When Ba2MnTeO6 (Fm-3m) is calculated with DFT-r2SCAN, the bulk modulus is 130 GPa.